Simulation summary

At the MACE-MPA-0 (machine-learned potential) level, TaV2Ge6 [C222] shows a bulk modulus of 170 GPa.
At the PET-OMat-S (machine-learned potential) level, Sc5Co4Ga [P4/mmm] shows a bulk modulus of 104 GPa.
At the SevenNet-l3i5 (machine-learned potential) level, Ba3Sr3ZrO8 [C2/m] shows a bulk modulus of 77 GPa.
According to PET-OMAD-S (machine-learned potential), LaSnSe [I4/mmm] has a bulk modulus of 54 GPa.